With r²SCAN + harmonic transition-state theory, we obtain for H diffusing interstitially in NiSi$_2$ (Fm$\bar{3}$m) (tunneling neglected) (remark: not checked against measurements; most of the impurity would be trapped at vacancies, so a measured diffusivity would be lower; reaching this path from the most stable site may cost more) a ratio of deuterium's diffusivity to hydrogen's (100 °C) of 0.92, a ratio of deuterium's diffusivity to hydrogen's (400 °C) of 0.75 and a ratio of deuterium's diffusivity to hydrogen's (800 °C) of 0.71.